First-principles data

Calculations on a thin film exposing the (010) face of La6Ag5Al (film thickness ~8 Å, {110}-oriented with respect to the parent cubic axes, Mg in place of the outermost Ag) with DFT (PBEsol) yield a theoretical band gap of 0.0 eV. With HSEsol, we obtain for a (100)-oriented tetragonal LaSnO surface (P4/nmm, no. 129) (10.1-Å-thick slab) a theoretical band gap of 0.0 eV. With hybrid DFT (HSE06), we obtain for a thin film exposing the (100) face of YSc2Sb3 (film thickness ~8 Å, {110}-oriented with respect to the parent cubic axes, Lu in place of the outermost Y) a theoretical band gap of 0.0 eV. Calculations on the (001) surface of FePd2Ni6 (C2/m) (10.8 Å film) with vdW-DF-cx yield a theoretical band gap of 0.0 eV. With DFT (LDA), we obtain for trigonal AgLuTe2 (P-3m1, no. 164) a theoretical band gap of 0.5 eV. Calculations on a (10-10)-oriented hexagonal Hf3Ir3GaGe2 surface (P-62m, no. 189) (22.5-Å-thick slab) with DFT (r2SCAN) yield a theoretical band gap of 0.0 eV. With DFT (LDA), we obtain for a (111)-oriented cubic Cs2TaI6 surface (Fm-3m, no. 225) (6.6-Å-thick slab) a theoretical band gap of 0.0 eV. Calculations on the (110) surface of Ba4CaAg (P4/mmm) (8.7 Å film) with hybrid DFT (HSE06) yield a theoretical band gap of 0.0 eV. With DFT (PBEsol), we obtain for a thin film exposing the (110) face of MgHfZrAg (~9 Å thick, outermost Ag replaced by Li) a theoretical band gap of 0.0 eV. With DFT (PBEsol), we obtain for tetragonal SrRh2Sn2 (I4/mmm, no. 139) a theoretical band gap of 0.0 eV. Calculations on a (11-20)-oriented rhombohedral Ba2AuN surface (R-3m, no. 166) (6.0-Å-thick slab) with DFT (PBEsol) yield a theoretical band gap of 0.2 eV. With HSE12s+SOC, we obtain for a (100)-oriented monoclinic BaCuBSe3 surface (C2/m, no. 12) (5.1-Å-thick slab) a theoretical band gap of 1.9 eV.